Q: What does r2SCAN+rVV10 give for a single Cu adatom on Cu(100) with Pt in a quarter of its top layer (remark: the added element's arrangement is assumed)?
A: The distance to the nearest Cu atom (at its lowest site) is 2.38 Å, the height above the clean surface's outermost atom (at its lowest site) is 1.60 Å, the Bader charge (at its lowest site) is 0.11 e and the magnitude of its Hirshfeld spin moment (at its lowest site) is 0.00 μB.